According to PBEsol, the band of the Ge-H stretch of GeH2 bonded to two Si (the higher in wavenumber of 2 such; one mode per cell) at the reacting site before the step H* + H* → H2(g) (with one atom from each of two neighbouring top atoms that aren't dimerised (SiH-H and GeH-H); each site atom also has an outer H) on hydrogen-terminated Si(001) 2×1 surface (cell covering 2.4 square nanometres) has a mean length of the stretching bonds of 1.540 Å.

According to LAK on r2SCAN geometries, a Zn atom (bonded to 4 O; 3.80 Å from the defect) at an O vacancy (charge 0; the missing O was bonded to 4 Zn; nearest metals Zn at 1.7 Å, Zn at 1.9 Å, Zn at 1.9 Å, Zn at 3.0 Å and In at 3.4 Å) in non-crystalline In–Ga–Zn oxide with [In]:[Ga]:[Zn] = 1:1:4 (remark: such values missed their lab check; a learned potential made the glass) has a quadrupole coupling C_Q of ⁶⁷Zn of -22.4 MHz.

At the r2SCAN ΔSCF on r2SCAN+rVV10 geometries level, a surface Hf atom (bonded to 6 O, and to O of the adsorbate; 3.8 Å below the adsorbate-free surface's top heavy atom) beside reacted MoO2Cl2 (split into ClMoO2 (on Hf and O) and Cl (on Hf)) on F/a-HfO2 at 6.7 F atoms nm⁻² (at a coverage of 0.84/nm²) (remark: its lab check passed, but had no case like this; one small patch, and a learned potential made the glass; the surface is metastable, as it has a lower form; its calibration, in a metal, may not carry over; other products may be lower; less sure for a transition metal in a compound) shows a core-level Hf 4f7/2 binding energy (from the vacuum level of the adsorbate-free surface, calibrated to one measured line) of 22.12 eV.

At the r2SCAN ΔSCF on r2SCAN+rVV10 geometries level, a Cl atom (bonded to Hf; Cl-Hf 2.40 Å; one of 2 alike) of intact adsorbed HfCl4 on amorphous SiO2 with 4.1 Si-CH3 per nm² (coverage 0.69 per nm²) (remark: not checked against measurements; one small patch, and a learned potential made the glass; at best metastable, as a reacted form is lower) shows a core-level Cl 2p3/2 binding-energy shift (relative to Cl bonded to Hf in gaseous HfCl4) of -2.93 eV, an initial-state part of the Cl 2p3/2 shift (relative to Cl bonded to Hf in gaseous HfCl4) of -2.12 eV and a final-state (screening) part of the Cl 2p3/2 shift (relative to Cl bonded to Hf in gaseous HfCl4) of -0.81 eV.